{"formula": "a-HfAl₂O₅", "case": "reaction Al-O + NH3 → Al-NH2 + H-O of one molecule with one Al-O bond, scission of one typical 1.79 Å bond, first shell of attacked Al: 4 O, of departing O: 1 Al + 2 Hf, O-centered angles involving this bond 120° and 128°", "xc": "transition-state theory on r²SCAN+rVV10", "remark": "not checked against measurements; a learned potential made the glass; other bonds change too; includes the molecule's move from another atom, where it may react more easily; rough, as the saddle's unstable mode wasn't resolved; the attacked bond doesn't fully break; a higher saddle may lie on the way; no tunnelling or back reaction", "log10 of the attempt frequency in s⁻¹ at 25 °C, including the zero-point energy factor": 14.6, "log10 of the attempt frequency in s⁻¹ at 400 °C, including the zero-point energy factor": 13.9, "log10 of the attempt frequency in s⁻¹ at 900 °C, including the zero-point energy factor": 13.8}
{"formula": "glassy phosphosilicate network of composition Si₃₂P₄O₇₄ with 0.125 P atoms per Si", "case": "reaction Si-O + H2O → Si-OH + H-O of one molecule with one Si-O bond, single site chosen for a low-energy product: bond length 1.65 Å, Si under attack bound to 4 O, departing O bound to 1 P and 1 Si with a bond angle of 130°", "xc": "transition-state theory on r²SCAN+rVV10", "remark": "not checked against measurements; the glass is a bond-switching model; rough, as the saddle's unstable mode wasn't resolved; no tunnelling or back reaction", "log10 of the attempt frequency in s⁻¹ at 25 °C, including the zero-point energy factor": 13.4, "intrinsic rate constant at 400 °C with the molecule in place at the bond (log10 of the value in s⁻¹)": 4.5, "log₁₀ of the pseudo-first-order rate constant per bond in s⁻¹, in equilibrium with gas at 1 bar and 400 °C": -0.1, "log10 of the attempt frequency in s⁻¹ at 400 °C, including the zero-point energy factor": 12.3, "intrinsic rate constant at 900 °C with the molecule in place at the bond (log10 of the value in s⁻¹)": 7.5, "log₁₀ of the pseudo-first-order rate constant per bond in s⁻¹, in equilibrium with gas at 1 bar and 900 °C": 1.9}